Computed values

NbSeSCl<sub>2</sub> in P-1
functional: vdW-DF3-opt2
calculated energy gap: 1.15 eV

Al<sub>5</sub>Ir<sub>4</sub>Co in R-3m
functional: r2SCAN meta-GGA
calculated energy gap: 0.00 eV

Si<sub>5</sub>O<sub>13</sub>B<sub>2</sub> in P-6
functional: HSE06 hybrid DFT
calculated energy gap: 7.53 eV

SrBaS<sub>2</sub> in P4/mmm
functional: r²SCANh
calculated energy gap: 3.26 eV

RuCoMnSc in F-43m
functional: r2SCAN meta-GGA
calculated energy gap: 0.00 eV

Tc<sub>2</sub>Nb<sub>2</sub>Ba<sub>3</sub>O<sub>12</sub> in P4/mmm
functional: r2SCAN meta-GGA
calculated energy gap: 0.36 eV

BiPb<sub>2</sub>SbO<sub>6</sub> in R-3
functional: DD-r²SCANH with spin-orbit coupling
calculated energy gap: 3.15 eV

NaCuS2 in C2/m
functional: HSE06 hybrid DFT
calculated energy gap: 0.00 eV

MgGe2Se3 in P-3m1
functional: DD-RSH-CAM with spin-orbit coupling
calculated energy gap: 0.74 eV

KVO<sub>9</sub>S<sub>2</sub> in P2<sub>1</sub>2<sub>1</sub>2<sub>1</sub>
functional: DD-r²SCANH
calculated energy gap: 4.97 eV

NiCs<sub>3</sub>Cl<sub>5</sub> in P2<sub>1</sub>/m
functional: r²SCAN+U
calculated energy gap: 3.20 eV

Pb4Br5Cl3 in Pm
functional: r²SCAN+rVV10
calculated energy gap: 3.73 eV

PbTlBr<sub>3</sub> in Cmcm
functional: HSE06 hybrid DFT
calculated energy gap: 3.12 eV

GaCuCl<sub>4</sub> in P-42c
functional: HSE06 hybrid DFT
calculated energy gap: 3.78 eV

BiCaO<sub>3</sub> in R3
functional: r²SCANh
calculated energy gap: 1.86 eV

OsRhSr<sub>2</sub>O<sub>6</sub> in I4/m
functional: r2SCAN meta-GGA
calculated energy gap: 0.00 eV